Calculated properties

According to RPBE on rescaled r²SCAN geometries, (111) cleavage through a layer of substitutional Te on Ir sites in iridium (Ir) (#225) (3.91 Te per nm² or 1 per 4 primitive cells of the plane, neutral cell, cut between atomic planes 2.22 Å apart) (remark: not checked against measurements) has a relaxed W_sep (total for the two surfaces) of 2.32 J/m2.

At the RPBE on rescaled r²SCAN geometries level, cleavage through a sheet of S on Cu sites in the (100) plane of Cu (Fm-3m) (3.92 S per nm² or 1 per 4 primitive cells of the plane, neutral cell, cut between atomic planes 1.79 Å apart) (remark: not checked against measurements) shows a relaxed W_sep (total for the two surfaces) of 1.782 J/m2.